DFT results

DFT-r2SCAN gives an O vacancy near the interface of Al2O3 on As-terminated In0.5Ga0.5As(001) (1.0 Å into the amorphous Al2O3 from interface 1, the upper As-terminated (001) face of In0.5Ga0.5As against Al2O3, total charge +1, reaction: H in the O vacancy → the vacancy + H on a nearby anion) (remark: one path at one site in one model; not checked against measurements) an energy of the final state relative to the initial state of 1.68 eV. DFT-r2SCAN gives an O atom (bonded to 2 Ga and 1 Zn; 2.66 Å from the defect) at an O vacancy (charge 0; the missing O was bonded to 2 Ga and 1 Zn; nearest metals Ga at 1.3 Å, Ga at 1.3 Å, Zn at 3.0 Å, Zn at 3.0 Å and Zn at 3.5 Å) in amorphous indium gallium zinc oxide with an atomic ratio of In:Ga:Zn = 1:3:6 (remark: not checked against measurements; a learned potential made the glass; includes a lasting rearrangement of the glass; with the core hole its sign may differ) an initial-state O 1s binding energy relative to the average for oxygen in the defect-free film of -0.23 eV and a change in the atom's initial-state O 1s binding energy on introducing the defect of -0.22 eV. scalar-relativistic CCSD(T) predicts that an isolated pair of neutral Be and S atoms (lowest electronic state found, spin-unrestricted) (remark: less sure, as one determinant describes the pair poorly; unlike r2SCAN's) has a net number of unpaired electrons at 0.07 Å of 0.00. ωB97M-V//r²SCAN+rVV10 gives the reaction OH* + EtOH → OEt* + H2O (EtOH = ethanol) on amorphous SiO2 with 4.1 OH per 100 Å² of surface (surface cell area 1.45 nm²) (remark: not checked against measurements; one patch of a glass that a learned potential made; the gaseous product is hardly bound there; the slab has a lower form) an adsorbed-product state energy with respect to the isolated reactants of -0.18 eV. PW6B95-D3(BJ)//ωB97X-D3(BJ) gives the pre-reactive complex for the silylation reaction IrCl3 + Si2H6 → Ir(SiH3)Cl2 + SiH3Cl in the gas phase (on the triplet surface) (remark: not checked against measurements; strong spin-orbit coupling is left out) a ΔH(298 K) relative to separated reactants of -128.6 kJ mol⁻¹. RPBE on rescaled PBEsol geometries predicts that a free-standing 0.73 nm diameter [100] nanowire of cobalt metal in Fm-3m (14-atom repeat unit) has a density of states at the Fermi level of 1.02 states/(eV atom). rev-vdW-DF2 gives SiBr4 adsorbed on bare NiAl(110) (coverage 1.08 per nm², reacted: split into SiBr3 (on Al and Ni) and Br (on Al and Ni), 1 Br-Si bond opened) (remark: the same calculation in r2SCAN+rVV10 missed its lab check; other products may be lower) an E_ads for reactive adsorption from the gas phase (negative if exothermic) of -1.98 eV. DFT-HSE06 predicts that Ca-doped monoclinic Hf0.5Zr0.5O2 (P21/c) with 3.12% of cation sites doped, charge-compensating O vacancies on 1.56% of O sites and uncompensated O vacancies on a further 3.12% (no applied stress, one SQS realization with cell contents Zr16Hf15CaO61) (remark: not checked against measurements) has an average low-frequency dielectric constant at constant strain of 18.5, a direction-averaged optical permittivity of 4.73, a smallest principal value of εr^S (static) of 15.5, a second-largest principal static permittivity at constant strain of 19.1 and a largest principal static dielectric constant at fixed strain of 20.7. r²SCAN+rVV10 gives a w-ZnO(0001) capacitor (Pt(111) electrodes, shorted, V = 0) (8 cation layers thick, fcc Pt strained to match the film, abrupt interfaces, single domain) (remark: not checked against measurements; carriers spilled into the film in r2SCAN+rVV10, so barriers and fields reflect a pinned band edge, not the interface) a normalized out-of-plane polarization P/P_bulk in the middle of the film of 102 %. harmonic transition-state theory on r²SCAN+rVV10//rev-vdW-DF2 gives ring opening of adsorbed cyclo[CCCHCHCHCH] to CCHCHCHCHC* on Ir(111) (remark: the same calculation in rev-vdW-DF2 missed its lab check on barriers) a log10 of the rate constant of the forward reaction in s⁻¹ at 200 °C of 2.9, a log10 of the rate constant of the forward reaction in s⁻¹ at 300 °C of 4.7, a log10 of the rate constant of the forward reaction in s⁻¹ at 400 °C of 6.1 and a log10 of the reverse rate constant in s⁻¹ at 300 °C of -1.9. r²SCAN+rVV10 gives (benzene)(1,3-cyclohexadiene)ruthenium adsorbed on Ru(0001), with a quarter layer of O in hcp hollows (2×2) (coverage 0.99 per nm², intact) an adsorbate charge state from Bader charge analysis (net charge, electron gain negative) of 0.14 e and an adsorbate-induced work function change of -1.37 eV. r²SCAN+rVV10 gives initially bare amorphous InGaZnO4, after adsorbing 0.9 HBr per nm² (1.16 nm² cell) (remark: one patch of a glass that a learned potential made) a mean net atomic charge (Bader) before modification, surface O that gains 1 added H neighbours of -1.19 e, a mean Bader charge of surface O bonded to 1 added H, after modification of -1.24 e, a mean length of the intact back bonds to Ga, In before the modification (surface O bonded to 1 H of the added atoms) of 1.888 Å and a mean length of the intact back bonds to Ga, In after the modification (surface O bonded to 1 H of the added atoms) of 2.012 Å.